DFT results

Q: What does optB88-vdW give for orthorhombic HfSiO4 (hafnium orthosilicate) in Fmmm (-1.6% uniaxial strain along [010]) (remark: doubtful)?
A: The directional harmonic mean hole mass ⟨1/mh*⟩⁻¹ is 1.826 m₀.

Task: estimate the GGA-PBEsol result for monoclinic AlGaN3Y in C2/m (remark: doubtful).
Answer: directional harmonic mean hole mass ⟨1/mh*⟩⁻¹ 0.683 m₀